FeRhIr (Cmcm) was studied in DFT-r2SCAN, where its net magnetic moment equals 0.0 μB/atom.
TlAgOF2 (Pnma) was studied in DFT-PBE, where its net magnetic moment equals 0.0 μB/atom.
Within HSEsol, KMgInSb2 (I-4m2) is found to have a net magnetic moment of 0.0 μB/atom.
K2LiYP2 (P-4m2) was studied in r²SCANh, where its net magnetic moment equals 0.0 μB/atom.
Within r²SCAN+U, CoTiCl5 (C2/m) is found to have a net magnetic moment of 0.0 μB/atom.
Within DFT-r2SCAN, BC6 (R-3) is found to have a net magnetic moment of 0.0 μB/atom.
NaFeS2 (P1) was studied in DFT-r2SCAN, where its net magnetic moment equals 0.0 μB/atom.
Within DFT-r2SCAN, MnAsO4 (C2/c) is found to have a net magnetic moment of 0.7 μB/atom.
ScZrPt2 (Amm2) was studied in DFT-r2SCAN, where its net magnetic moment equals 0.0 μB/atom.
Li2Sr3CuP3 (P-62m) was studied in r²SCAN+rVV10, where its net magnetic moment equals 0.0 μB/atom.
TiRh6B3 (P6_3mc) was studied in DFT-r2SCAN, where its net magnetic moment equals 0.0 μB/atom.
chalcopyrite MgGeP2 was studied in DFT-r2SCAN, where its net magnetic moment equals 0.0 μB/atom.